Calculated properties

When a Ga atom (bonded to 4 O; 3.24 Å from the defect) at an O vacancy holding one H (charge -1; as H on metal; the missing O was bonded to 3 Ga; nearest metals Ga at 1.6 Å, Ga at 1.7 Å, Ga at 2.1 Å, Ga at 3.4 Å and Ga at 3.5 Å) in amorphous In-Ga-Zn oxide (In:Ga:Zn = 1:4:1) is calculated with r2SCAN meta-GGA (remark: not checked against measurements; a learned potential made the glass; metals trap two of the electrons, and in HSE06 such forms are almost never as stable as charge +1; without the cell's charged background, about 0.2 eV higher per unit of positive charge; with the core hole its sign may differ), the Ga 1s BE shift (initial state only) vs. mean Ga BE of the defect-free film is 0.18 eV and the Ga 1s binding energy shift in the initial-state approximation, relative to the same atom without the defect is 0.08 eV. When a Ga atom (bonded to 4 O; 3.67 Å from the defect) at an O vacancy (charge 0; the missing O was bonded to 3 Ga; nearest metals Ga at 1.5 Å, Ga at 1.7 Å, Ga at 2.4 Å, Ga at 3.1 Å and Ga at 3.4 Å) in amorphous gallium zinc oxide with an atomic Ga:Zn ratio of 5:1 is calculated with r2SCAN meta-GGA (remark: not checked against measurements; a learned potential made the glass; with the core hole its sign may differ), the Ga 1s BE shift (initial state only) vs. mean Ga BE of the defect-free film is -0.16 eV and the Ga 1s binding energy shift in the initial-state approximation, relative to the same atom without the defect is 0.01 eV. When a Ga atom (bonded to 4 O; 3.60 Å from the defect) at interstitial H (charge +1; as a hydroxyl; nearest metals In at 2.6 Å, Zn at 2.7 Å, In at 2.7 Å, Ga at 2.7 Å and In at 3.0 Å) in amorphous In-Ga-Zn oxide (In:Ga:Zn = 2:1:2) is calculated with r2SCAN meta-GGA (remark: not checked against measurements; a learned potential made the glass; without the cell's charged background, about 0.2 eV higher per unit of positive charge; with the core hole its sign may differ), the Ga 1s BE shift (initial state only) vs. mean Ga BE of the defect-free film is -0.05 eV and the Ga 1s binding energy shift in the initial-state approximation, relative to the same atom without the defect is 0.01 eV. We ran r2SCAN meta-GGA on a Ga atom (bonded to 5 O; 3.73 Å from the defect) at an O vacancy holding two H (charge 0; as two H on metals; the missing O was bonded to 3 In and 1 Ga; nearest metals Ga at 2.1 Å, In at 2.2 Å, In at 2.2 Å, In at 2.3 Å and In at 3.6 Å) in amorphous indium gallium oxide with an atomic In:Ga ratio of 3:1 (remark: not checked against measurements; a learned potential made the glass; with the core hole its sign may differ) and found that its Ga 1s BE shift (initial state only) vs. mean Ga BE of the defect-free film is -0.12 eV and its Ga 1s binding energy shift in the initial-state approximation, relative to the same atom without the defect is -0.03 eV. We ran r2SCAN meta-GGA on a Ga atom (bonded to 4 O; 3.98 Å from the defect) at an O vacancy holding one H (charge +1; as H on metal; the missing O was bonded to 3 In; nearest metals In at 2.0 Å, In at 2.5 Å, In at 3.2 Å, In at 3.3 Å and Ga at 3.5 Å) in amorphous phase of In-Ga-Zn-O with 3:2:1 cation stoichiometry (remark: not checked against measurements; a learned potential made the glass; without the cell's charged background, about 0.2 eV higher per unit of positive charge; with the core hole its sign may differ) and found that its Ga 1s BE shift (initial state only) vs. mean Ga BE of the defect-free film is 0.18 eV and its Ga 1s binding energy shift in the initial-state approximation, relative to the same atom without the defect is 0.00 eV. When a Ga atom (bonded to 4 O; 2.45 Å from the defect) at an O vacancy holding one H (charge -1; as H on metal; the missing O was bonded to 2 In and 1 Ga; nearest metals In at 1.9 Å, Ga at 1.9 Å, In at 2.4 Å, Zn at 2.6 Å and Zn at 3.3 Å) in amorphous In-Ga-Zn oxide (In:Ga:Zn = 2:1:3) is calculated with r2SCAN meta-GGA (remark: not checked against measurements; a learned potential made the glass; it may ionize in a larger cell; metals trap two of the electrons, and in HSE06 such forms are almost never as stable as charge +1; without the cell's charged background, about 0.2 eV higher per unit of positive charge; with the core hole its sign may differ), the Ga 1s BE shift (initial state only) vs. mean Ga BE of the defect-free film is 0.02 eV and the Ga 1s binding energy shift in the initial-state approximation, relative to the same atom without the defect is -0.10 eV. We ran r2SCAN meta-GGA on a Ga atom (bonded to 5 O; 3.45 Å from the defect) at interstitial H (charge +1; as a hydroxyl; nearest metals Zn at 2.5 Å, Ga at 2.7 Å, In at 2.8 Å, Zn at 3.0 Å and Zn at 3.1 Å) in amorphous phase of In-Ga-Zn-O with 1:3:6 cation stoichiometry (remark: not checked against measurements; a learned potential made the glass; without the cell's charged background, about 0.2 eV higher per unit of positive charge; with the core hole its sign may differ) and found that its Ga 1s BE shift (initial state only) vs. mean Ga BE of the defect-free film is -0.20 eV and its Ga 1s binding energy shift in the initial-state approximation, relative to the same atom without the defect is 0.00 eV. We ran r2SCAN meta-GGA on a Ga atom (neighbours O at 1.84, 1.90, 2.01, 2.03 and 2.03 Å; nearest metal Zn at 2.81 Å) in amorphous phase of In-Ga-Zn-O with 4:1:1 cation stoichiometry (defect-free, quenched sample 6) (remark: not checked against measurements; a learned potential made the glass) and found that its Ga 1s BE shift (initial state only) vs. mean Ga BE of the defect-free film is 0.11 eV. When a Ga atom (bonded to 4 O; 3.20 Å from the defect) at an O vacancy (charge +2; the missing O was bonded to 3 Ga; nearest metals Ga at 1.9 Å, Ga at 2.2 Å, Ga at 2.9 Å, Ga at 3.0 Å and Ga at 3.2 Å) in amorphous form of Ga2O3 is calculated with r2SCAN meta-GGA (remark: not checked against measurements; a learned potential made the glass; includes a lasting rearrangement of the glass; without the cell's charged background, about 0.2 eV higher per unit of positive charge; with the core hole its sign may differ), the Ga 1s BE shift (initial state only) vs. mean Ga BE of the defect-free film is 0.17 eV and the Ga 1s binding energy shift in the initial-state approximation, relative to the same atom without the defect is -0.03 eV. We ran r2SCAN meta-GGA on a Ga atom (bonded to 5 O; 3.67 Å from the defect) at an O vacancy (charge +2; the missing O was bonded to 2 Ga and 1 Zn; nearest metals Ga at 2.0 Å, Ga at 2.3 Å, Zn at 2.5 Å, Ga at 3.1 Å and Ga at 3.4 Å) in amorphous gallium zinc oxide with an atomic Ga:Zn ratio of 2:1 (remark: not checked against measurements; a learned potential made the glass; includes a lasting rearrangement of the glass; without the cell's charged background, about 0.2 eV higher per unit of positive charge; with the core hole its sign may differ) and found that its Ga 1s BE shift (initial state only) vs. mean Ga BE of the defect-free film is -0.03 eV and its Ga 1s binding energy shift in the initial-state approximation, relative to the same atom without the defect is -0.11 eV. We ran r2SCAN meta-GGA on a Ga atom (bonded to 5 O; 3.53 Å from the defect) at interstitial H (charge -1; as H on metal; nearest metals Ga at 1.9 Å, In at 1.9 Å, Ga at 3.0 Å, Ga at 3.2 Å and Ga at 3.5 Å) in amorphous indium gallium oxide with an atomic In:Ga ratio of 1:5 (remark: not checked against measurements; a learned potential made the glass; usually not the lowest form at this charge; without the cell's charged background, about 0.2 eV higher per unit of positive charge; with the core hole its sign may differ) and found that its Ga 1s BE shift (initial state only) vs. mean Ga BE of the defect-free film is 0.01 eV and its Ga 1s binding energy shift in the initial-state approximation, relative to the same atom without the defect is 0.20 eV. We ran r2SCAN meta-GGA on a Ga atom (bonded to 4 O; 2.90 Å from the defect) at an O vacancy holding one H (charge +1; as H on metal; the missing O was bonded to 1 In and 2 Ga; nearest metals Ga at 1.9 Å, In at 2.2 Å, Ga at 2.3 Å, Ga at 3.1 Å and Ga at 3.7 Å) in amorphous indium gallium oxide with an atomic In:Ga ratio of 1:2 (remark: not checked against measurements; a learned potential made the glass; without the cell's charged background, about 0.2 eV higher per unit of positive charge; with the core hole its sign may differ) and found that its Ga 1s BE shift (initial state only) vs. mean Ga BE of the defect-free film is 0.26 eV and its Ga 1s binding energy shift in the initial-state approximation, relative to the same atom without the defect is 0.07 eV. We ran r2SCAN meta-GGA on a Ga atom (bonded to 5 O; 3.35 Å from the defect) at an O vacancy holding one H (charge -1; as H on metal; the missing O was bonded to 1 Ga and 3 Zn; nearest metals Zn at 1.7 Å, Zn at 1.9 Å, Ga at 2.2 Å, Zn at 2.6 Å and Ga at 3.2 Å) in amorphous gallium zinc oxide with an atomic Ga:Zn ratio of 1:1 (remark: not checked against measurements; a learned potential made the glass; metals trap two of the electrons; without the cell's charged background, about 0.2 eV higher per unit of positive charge; with the core hole its sign may differ) and found that its Ga 1s BE shift (initial state only) vs. mean Ga BE of the defect-free film is -0.15 eV and its Ga 1s binding energy shift in the initial-state approximation, relative to the same atom without the defect is -0.12 eV. When a Ga atom (bonded to 5 O; to 4 O without the defect; 2.74 Å from the defect) at interstitial H (charge -1; as a hydroxyl; nearest metals Ga at 2.5 Å, In at 2.7 Å, Ga at 2.7 Å, In at 2.9 Å and Ga at 3.1 Å) in amorphous In-Ga-Zn oxide (In:Ga:Zn = 3:1:1) is calculated with r2SCAN meta-GGA (remark: not checked against measurements; a learned potential made the glass; it may ionize in a larger cell; metals trap two of the electrons, and in HSE06 such forms are almost never as stable as charge +1; includes a lasting rearrangement of the glass; without the cell's charged background, about 0.2 eV higher per unit of positive charge; with the core hole its sign may differ), the Ga 1s BE shift (initial state only) vs. mean Ga BE of the defect-free film is 0.15 eV and the Ga 1s binding energy shift in the initial-state approximation, relative to the same atom without the defect is -0.42 eV. We ran r2SCAN meta-GGA on a Ga atom (bonded to 4 O; to 5 O without the defect; 2.40 Å from the defect) at an O vacancy holding one H (charge +1; as H on metal; the missing O was bonded to 3 In and 1 Ga; nearest metals In at 2.3 Å, In at 2.4 Å, Ga at 2.4 Å, In at 2.5 Å and Ga at 2.8 Å) in amorphous phase of In-Ga-Zn-O with 2:3:1 cation stoichiometry (remark: not checked against measurements; a learned potential made the glass; without the cell's charged background, about 0.2 eV higher per unit of positive charge; with the core hole its sign may differ) and found that its Ga 1s BE shift (initial state only) vs. mean Ga BE of the defect-free film is 0.28 eV and its Ga 1s binding energy shift in the initial-state approximation, relative to the same atom without the defect is 0.36 eV. When a Ga atom (bonded to 4 O; 2.92 Å from the defect) at an O vacancy holding one H (charge -1; as H on metal; the missing O was bonded to 2 In and 2 Ga; nearest metals In at 1.9 Å, Ga at 1.9 Å, Ga at 2.1 Å, In at 2.6 Å and Ga at 3.5 Å) in amorphous indium gallium oxide with an atomic In:Ga ratio of 2:1 is calculated with r2SCAN meta-GGA (remark: not checked against measurements; a learned potential made the glass; metals trap two of the electrons, and in HSE06 such forms are almost never as stable as charge +1; without the cell's charged background, about 0.2 eV higher per unit of positive charge; with the core hole its sign may differ), the Ga 1s BE shift (initial state only) vs. mean Ga BE of the defect-free film is -0.22 eV and the Ga 1s binding energy shift in the initial-state approximation, relative to the same atom without the defect is -0.13 eV. When a Ga atom (neighbours O at 1.85, 1.85 and 1.92 Å; H at 1.54 Å; nearest metal In at 3.04 Å; 1.54 Å from the defect) at interstitial H (charge -1; as H on metal; nearest metals Ga at 1.5 Å, Ga at 2.6 Å, Ga at 2.9 Å, In at 2.9 Å and Ga at 3.0 Å) in amorphous In-Ga oxide (In:Ga = 1:1) is calculated with r2SCAN meta-GGA (remark: not checked against measurements; a learned potential made the glass; usually not the lowest form at this charge; includes a lasting rearrangement of the glass; without the cell's charged background, about 0.2 eV higher per unit of positive charge; with the core hole its sign may differ), the Ga 1s BE shift (initial state only) vs. mean Ga BE of the defect-free film is -0.35 eV and the Ga 1s binding energy shift in the initial-state approximation, relative to the same atom without the defect is -0.35 eV. When a Ga atom (bonded to 5 O; 1.99 Å from the defect) at an O vacancy with one H 3.9 Å away (charge -1; as H on metal; the missing O was bonded to 1 Ga and 3 Zn; the metals nearest to the vacant site are Ga at 1.6 Å, Zn at 1.6 Å, Ga at 2.0 Å, Ga at 3.2 Å and Ga at 3.3 Å) in amorphous phase of In-Ga-Zn-O with 1:3:2 cation stoichiometry is calculated with r2SCAN meta-GGA (remark: not checked against measurements; a learned potential made the glass; it may ionize in a larger cell; metals trap two of the electrons, and in HSE06 such forms are almost never as stable as charge +1; without the cell's charged background, about 0.2 eV higher per unit of positive charge; with the core hole its sign may differ), the Ga 1s BE shift (initial state only) vs. mean Ga BE of the defect-free film is -0.22 eV and the Ga 1s binding energy shift in the initial-state approximation, relative to the same atom without the defect is -0.25 eV. When a Ga atom (neighbours O at 1.85, 1.86 and 1.93 Å; H at 1.54 Å; nearest metal Ga at 3.03 Å; 1.54 Å from the defect) at an O vacancy holding one H (charge -1; as H on metal; the missing O was bonded to 1 Ga and 3 Zn; nearest metals Zn at 1.8 Å, Zn at 1.9 Å, Zn at 1.9 Å, Ga at 2.3 Å and Zn at 3.2 Å) in amorphous Ga-Zn oxide (Ga:Zn = 1:2) is calculated with r2SCAN meta-GGA (remark: not checked against measurements; a learned potential made the glass; metals trap two of the electrons, and in HSE06 such forms are almost never as stable as charge +1; without the cell's charged background, about 0.2 eV higher per unit of positive charge; with the core hole its sign may differ), the Ga 1s BE shift (initial state only) vs. mean Ga BE of the defect-free film is -0.07 eV and the Ga 1s binding energy shift in the initial-state approximation, relative to the same atom without the defect is -0.52 eV. When a Ga atom (neighbours O at 1.86, 1.92 and 2.05 Å; H at 1.71 Å; nearest metal Ga at 2.58 Å; 1.43 Å from the defect) at an O vacancy holding one H (charge -1; as H on metal; the missing O was bonded to 2 Ga and 1 Zn; nearest metals Ga at 1.4 Å, Ga at 1.6 Å, Zn at 1.7 Å, Zn at 3.2 Å and Zn at 3.3 Å) in amorphous gallium zinc oxide with an atomic Ga:Zn ratio of 1:5 is calculated with r2SCAN meta-GGA (remark: not checked against measurements; a learned potential made the glass; it may ionize in a larger cell; metals trap two of the electrons, and in HSE06 such forms are almost never as stable as charge +1; without the cell's charged background, about 0.2 eV higher per unit of positive charge; with the core hole its sign may differ), the Ga 1s BE shift (initial state only) vs. mean Ga BE of the defect-free film is 0.15 eV and the Ga 1s binding energy shift in the initial-state approximation, relative to the same atom without the defect is 0.15 eV. We ran r2SCAN meta-GGA on a Ga atom (bonded to 4 O; 2.61 Å from the defect) at interstitial H (charge -1; as a hydroxyl; nearest metals Ga at 2.4 Å, Ga at 2.6 Å, Ga at 2.6 Å, Zn at 2.7 Å and Zn at 2.8 Å) in amorphous phase of In-Ga-Zn-O with 1:1:4 cation stoichiometry (remark: not checked against measurements; a learned potential made the glass; it may ionize in a larger cell; metals trap two of the electrons, and in HSE06 such forms are almost never as stable as charge +1; includes a lasting rearrangement of the glass; without the cell's charged background, about 0.2 eV higher per unit of positive charge; with the core hole its sign may differ) and found that its Ga 1s BE shift (initial state only) vs. mean Ga BE of the defect-free film is 0.40 eV and its Ga 1s binding energy shift in the initial-state approximation, relative to the same atom without the defect is 0.22 eV. We ran r2SCAN meta-GGA on a Ga atom (bonded to 4 O; 3.84 Å from the defect) at interstitial H (charge -1; as H on metal; nearest metals Zn at 1.6 Å, In at 1.9 Å, Zn at 2.5 Å, Ga at 3.5 Å and Ga at 3.5 Å) in amorphous form of InGaZnO4 (remark: not checked against measurements; a learned potential made the glass; usually not the lowest form at this charge; without the cell's charged background, about 0.2 eV higher per unit of positive charge; with the core hole its sign may differ) and found that its Ga 1s BE shift (initial state only) vs. mean Ga BE of the defect-free film is -0.05 eV and its Ga 1s binding energy shift in the initial-state approximation, relative to the same atom without the defect is 0.00 eV. When a Ga atom (bonded to 5 O; 3.66 Å from the defect) at an O vacancy (charge 0; the missing O was bonded to 2 In, 1 Ga and 1 Zn; nearest metals Zn at 1.7 Å, In at 2.1 Å, In at 2.1 Å, Ga at 2.5 Å and In at 3.3 Å) in amorphous In-Ga-Zn oxide (In:Ga:Zn = 1:2:1) is calculated with r2SCAN meta-GGA (remark: not checked against measurements; a learned potential made the glass; with the core hole its sign may differ), the Ga 1s BE shift (initial state only) vs. mean Ga BE of the defect-free film is -0.08 eV and the Ga 1s binding energy shift in the initial-state approximation, relative to the same atom without the defect is 0.05 eV.